We ran PBE on cubic In(110) (space group Im3̄m, cubic) (16.2 Å thin film) and found that its average nearest-neighbour interatomic distance is 3.267 Å, its film thickness measured between the outermost atomic centers is 13.45 Å and its shortest interatomic distance is 3.257 Å. When orthorhombic GeSiO₄ (space group Cmmm, orthorhombic) is calculated with PBE, the cell length a is 6.144 Å, the lattice parameter b is 6.207 Å and the c lattice constant is 2.809 Å. When orthorhombic LaCu₄Ni (space group Cmmm, orthorhombic) is calculated with PBEsol, the D(E) averaged from about 0.4 eV below to about 0.4 eV above E_F is 0.532 states/eV per atom and the enthalpy of mixing ΔH_mix from the P6/mmm end members LaNi₅ and LaCu₅ is -19.19 meV atom⁻¹. We ran HSE06@PBE on the (11-20) surface of GaBNP (space group R3m) (6.4 Å film) and found that its E_vac − E_CBM is 3.67 eV.